compound  symmetry  case  theory  remark  result
aqueous reaction HOOCCOOH + Sn(OH)3(OIn(OH)2(H2O)) → In(OH)2(OC(O)(C(O)(OH)))(H2O) + Sn(OH)4  -  purely implicit solvation in pure water, undissociated molecules at 1 M  ωB97M-V/SMD//B3LYP-D4  checked against only a few measurements  Gibbs energy of reaction at 25 °C -42.1 kJ/mol; electronic energy of reaction -29.0 kJ/mol
AlCpI2 adsorbed on Al/Rh-terminated RhAl(110)  -  -  RPBE//rev-vdW-DF2  the same calculation in rev-vdW-DF2 missed its lab check on binding energies; some starts fell apart, so it may be short-lived  harmonic free energy of adsorption at 10 Pa (200 °C) 0.52 eV; harmonic free energy of adsorption at 10 Pa (300 °C) 0.84 eV; harmonic free energy of adsorption at 10 Pa (400 °C) 1.15 eV
HfBr4(ads) on Si0.5Ge0.5(100)-(2×1)-H, with two H per dimer, one on each atom  -  associative (non-dissociative) adsorption at 0.82 nm⁻²  r²SCAN+rVV10 in VASP  not checked against measurements; one random arrangement of the alloy  adsorption energy (negative if bound) -0.54 eV
oxidative attack of ClO⁻ on the Ge–H bond of the germanium model cluster GeH(GeH3)2-H in water  -  microsolvated by 3 additional waters, 1 mol/L etchant, concerted oxidation  r²SCAN-D4/SMD//B3LYP-D4  this method missed its lab check; the change with temperature is unreliable; B3LYP-D4 and ωB97M-V disagree, so the saddle may be misplaced; ωB97M-V's barriers for Ge and SiGe are far above those from measured etch rates  log10 of the Eyring rate per bond in s⁻¹ (80 °C, 1 mol/L of etchant) 0.1
reaction CH2C* → CH2* + C* on N-terminated ε-TaN(10-11)  -  -  rev-vdW-DF2  -  C-C distance in the transition state (breaking bond) 2.63 Å; magnitude of the transition state's imaginary frequency (rigid slab) 259 cm-1; net Bader charge on the adsorbate in the transition state -1.71 e; zero-point correction to the forward barrier -0.10 eV
Ge-doped t-Hf0.5Zr0.5O2 (P42/nmc, 6.25% Ge on cation sites)  -  epitaxially strained to the (001) plane of the polar phase at -1% biaxial strain, in its own lowest-energy orientation, single Hf15Zr15Ge2O64 SQS  DFT (r2SCAN)  not checked against measurements; the tetragonal cell is distorted, and is tetragonal only on average  mean optical permittivity 4.81
isolated neutral K–Y diatomic system  -  lab energies for Y on stationary K, classical scattering off the repulsive wall of the lowest electronic state found  scalar-relativistic r²SCAN  not checked against measurements  nuclear stopping cross section (at 327 eV) 612 eV Å²; nuclear stopping cross section (at 982 eV) 1070 eV Å²; nuclear stopping cross section (at 3274 eV) 1740 eV Å²; nuclear stopping cross section (at 9822 eV) 2500 eV Å²
CH3N(CH2)CHCHN(CH2)CH2(ads) → CH3N(CH)CHCHN(CH2)CH2(ads) + H(ads) on Ni-terminated δ-Ni2Si(100) (axes b < a < c)  -  -  harmonic transition-state theory on RPBE//rev-vdW-DF2  -  log10 of the forward rate constant in s⁻¹ (200 °C) 3.2; log10 of the forward rate constant in s⁻¹ (300 °C) 4.9; log10 of the forward rate constant in s⁻¹ (400 °C) 6.1; log10 of the backward rate constant in s⁻¹ (300 °C, per site at unit coverages) 7.4
vapor-phase ligand metathesis of SiH2I2 with Zn(C2H5)2 giving SiHI2CH2CH3 and ZnH(C2H5)  -  -  transition-state theory with Eckart tunneling on PW6B95-D3(BJ)//ωB97X-D3(BJ)  not checked against measurements  log10 of the rate constant in cm³ molecule⁻¹ s⁻¹ (100 °C, high-pressure limit) -30.0; log10 of the rate constant in cm³ molecule⁻¹ s⁻¹ (200 °C, high-pressure limit) -26.9; log10 of the rate constant in cm³ molecule⁻¹ s⁻¹ (300 °C, high-pressure limit) -24.9; log10 of the rate constant in cm³ molecule⁻¹ s⁻¹ (400 °C, high-pressure limit) -23.4
interstitial In in fluorinated silica glass (SiOF) containing 7% F  -  charge +3, Fermi level at the gap centre, ⟨lowest-energy site⟩ averaged over the simulation cells  HSE06 on r²SCAN geometries  not checked against measurements; the glass is a bond-switching model  solution energy (against a free In atom) 4.47 eV
Sc-doped wurtzite AlN with Sc on 41.7% of cation sites, filling adjacent (0001) planes one after another  -  no applied stress or strain, modeled with an Al28Sc20N48 cell  DFT (PBEsol)  the same calculation in r2SCAN+rVV10 missed its lab check  electromechanical coupling kt² 12.9 %
wurtzite AlN with Mg on 8.33% of the cation sites and Ti on 8.33% of the cation sites  -  (0001) film at -2% biaxial strain, one quasi-random Al40Mg4Ti4N48 cell  HSE06 on r²SCAN+rVV10 geometries  this method missed its lab check  calculated band gap (counting any defect levels) 3.28 eV
gas-phase dissociative electron attachment e⁻ + SiH2(NEtMe) → SiH(NEtMe) + H⁻  -  -  r²SCAN-D4//ωB97X-D3(BJ)  not checked against measurements  thermochemical threshold energy at 0 K 1.68 eV
Ge-I  -  Te_Ge, at the measured lattice, charge +2, atom: Ge with 3 Ge at 2.45 Å and 1 Te at 2.71 Å, 2.7 Å from the defect  r²SCAN ΔSCF  such values missed their lab check; one k-point can split like atoms by about 0.3 eV; less sure, as charge may have moved towards the hole  core-level Ge 2p binding-energy shift (relative to the perfect crystal) 0.92 eV; final-state (screening) part of the Ge 2p shift (relative to the perfect crystal) -0.01 eV
cubic Ru  Fm-3m, No. 225  oxygen interstitial at an intrinsic-type stacking fault with (111) fault plane  r²SCAN (VASP)  not checked against measurements  segregation energy (on the lowest site in the fault, negative if bound) 0.438 eV; segregation energy (on the lowest site near the fault, negative if bound) 0.171 eV
the gas-phase dissociative ionization e⁻ + RuF2(NH2) → RuF2⁺ + NH2 + 2 e⁻  -  -  PBE0-D3(BJ)//ωB97X-D3(BJ)  not checked against measurements; a ground state's spin is unsure  thermochemical threshold energy at 0 K 12.38 eV